{"formula": "reaction Ru(C6H6)* → Ru(cyclo[CCHCHCHCHCH])* + H* on Ru/Si-terminated CsCl-type RuSi(110)", "xc": "RPBE//rev-vdW-DF2", "remark": "this method puts whole depositions too far uphill", "reaction energy (each species adsorbed separately) [eV]": 1.68}